* Ho2O3 [P-3m1]: r2SCAN ⟨V_Bader⟩(Ho) 13.0 Å3, ⟨V_Bader⟩(O) 13.3 Å3
* trigonal H3K2Na [P-3m1, No. 164]: r2SCAN hole effective mass mh* in the (001) plane 5.2 m₀, c-axis hole effective mass 4.2 m₀
* triclinic FeMgO14P4V [P1, No. 1]: r2SCAN+U mean Bader effective charge QB of Mg 1.79 e, mean Bader effective charge QB of Fe 2.03 e, mean Bader effective charge QB of V 2.09 e, mean Bader effective charge QB of P 3.89 e, mean Bader effective charge QB of O -1.53 e
* orthorhombic CdSeTe4Zn4 [Imm2, No. 44]: r2SCAN+rVV10 C44 31.5 GPa, C55 30.9 GPa, C66 14.2 GPa
* RbAgSbCl6 [P312]: r2SCAN+rVV10 electron effective mass for density of states calculations 10 m₀, electron effective density of states (Nc) at 300 K 8.5e+20 cm^-3, energy separation to the next conduction band of the same spin 3.41 eV, hole density-of-states effective mass 23 m₀, valence-band effective DOS at 300 K 2.8e+21 cm^-3, ΔE to next VB (same spin) 0.25 eV
* V2W3 [P-1]: r2SCAN density of states at the Fermi energy 0.56 per eV per atom
* In3SnBi2 [C2/c]: r2SCAN+rVV10 density of states at the Fermi energy 0.47 per eV per atom
* hexagonal Bi2Sr6Zn [P-62m, No. 189]: r2SCAN+rVV10 rigidity modulus 16.0 GPa, E-modulus 40.0 GPa, Poisson's ratio σ 0.25, calculated density 4.88 g/cm3, bulk modulus of elasticity 26.3 GPa, universal elastic anisotropy (AU) 0.36